First-principles data

crystal	symmetry	method	remark	net magnetic moment [μB per atom]
hexagonal Ga1 Ir9 Si3 Zn5	P$\bar{6}$m2	r2SCAN	-	0.00
cubic molybdenum(VI) oxide	I23	HSE06	-	0.00
monoclinic Nb2 S7 Zr1	P2$_{1}$/m	r²SCAN+rVV10	the magnetic order is undecided	0.16
LaFe4Sb12	Im-3	r2SCAN	-	0.00
tetragonal Fe3 Ni1	P4/nmm	r2SCAN	the magnetic order is undecided	2.21
tetragonal Si2 Ti2 V1	P4/mbm	PBEsol	-	0.00
tetragonal La2 Mo1 O6	I4$_{1}$/acd	r2SCAN	-	0.00
cubic Ge1 O2 Pb1 Sr6	Fm$\bar{3}$m	r2SCAN	-	0.00
hexagonal Al7 C7 Na1 Y2	P$\bar{6}$m2	r2SCAN	-	0.00
triclinic Ca7 Co1 Cu16 O32	P1	r²SCAN+U	the magnetic order is undecided	0.05
rhombohedral Ca3 Hf4 O12 Sr1	R3c	r2SCAN	-	0.00
AlIrTa2O8	Cmm2	PBE0	-	0.00
Mo3Fe3SiP2	P-62m	r2SCAN	-	0.00
orthorhombic Bi2 Cu3 Lu1 O3 Se3	Pmmn	r2SCAN	-	0.00
orthorhombic Fe6 Ga6 Hf1	Immm	r2SCAN	-	1.07
tetragonal Hg4 S1 Se2 Te1	I$\bar{4}$2m	r²SCAN+rVV10	-	0.00
Ba10V6O25	P-6	r²SCAN+rVV10	-	0.00
orthorhombic Hf5 N8 Ti2	Cmmm	r2SCAN	-	0.00
monoclinic Cl2 Cs2 Hf1 I4	C2/m	r²SCAN+rVV10	-	0.00
triclinic Cu1 In4 Nb5 O20	P$\bar{1}$	r2SCAN	the magnetic order is undecided	0.00
monoclinic lithium orthoniobate	C2/m	r2SCAN	-	0.00
rhombohedral rubidium hexafluoroarsenate	R$\bar{3}$m	r2SCAN	-	0.00
tetragonal Ca1 H4 Rb2	I4/mmm	r2SCAN	-	0.00
tetragonal Al4 Au2 Co3	I4/mmm	r2SCAN	-	0.11
cubic Mg1 Pd1 Te1	F$\bar{4}$3m	PBEsol	-	0.00
monoclinic Al2 Ba1 Mg2 O12 Si2 Ti1	C2	r2SCAN	-	0.00
orthorhombic O8 Sn1 Ti3	Immm	HSE06	-	0.00
BaB2S	P4/mmm	r²SCAN+rVV10	-	0.00
triclinic H1 Lu15 O40 Ti7 W1	P1	r²SCANh	-	0.00
Ba9PbBi16O34	P1	r2SCAN	-	0.00
monoclinic Cs1 Hf3 N5 Sc1	C2/m	r²SCAN+rVV10	-	0.00
orthorhombic Hf1 O6 Sn2	Pbcn	r²SCAN+rVV10	-	0.00